Calculated properties

optB86b-vdW predicts that a bilayer of boron phosphide on MoSSe (S-Mo-Se from the bottom) in AbA Ac stacking (stacking written from the bottom layer up, anion sites capitalized, lattice mismatch fully accommodated by strain) (remark: not checked against measurements; sensitive to the choice of valence shells) has a relative energy with respect to AbA Ba stacking of 28.23 meV per unit cell and a van der Waals gap (distance between facing atomic planes) of 3.764 angstrom.
rev-vdW-DF2 predicts that the splitting of CH3CH* into CH3* and CH* on the Ni2Al3(10-11) surface with aluminum as the outermost layer has a breaking C–C bond length in the transition state of 2.02 angstrom, a magnitude of the imaginary vibrational wavenumber at the saddle point, slab kept rigid of 618 cm-1, a Q_ads^TS (Bader, net) of -1.89 e and a ZPE(TS) − ZPE(reactant state) of -0.11 eV.